Computed values

Calculations on monoclinic K3BC2N2 (Cm) with r2SCAN, of the electrons alone, at long wavelengths yield a refractive index (RI) of 1.789 and a linear birefringence of 0.341.
Calculations on hexagonal HfTiSn (P63/mmc) with DFT (r2SCAN) yield a signed spin polarisation of the current (majority +, minority −) of 0.0 %, a lowest Drude plasma frequency in any crystal direction of 1.08 eV, a maximum plasma frequency over all directions of 1.40 eV, a resistivity × mean free path (ρλ) of 95.0 10⁻¹⁶ Ω m², a ρλ along the best axis of 72.6 10⁻¹⁶ Ω m² and a ρλ figure of merit along the least favorable axis of 112.4 10⁻¹⁶ Ω m².
Calculations on monoclinic Zn2(Se2O4)(SeO3) (Cm) with r2SCAN+rVV10 yield a crystal density of 4.03 g/cc, a ΔE vs. competing phases of 104 meV per atom and an E_coh of 3.64 eV atom⁻¹.
Calculations on tetragonal Lu4YNiCu2 (P4/mmm) with DFT (r2SCAN) yield a crystal density of 9.33 g/cc, a ΔE vs. competing phases of 45 meV per atom, an E_coh of 4.45 eV atom⁻¹ and a total DOS at the Fermi energy of 0.89 per eV per atom.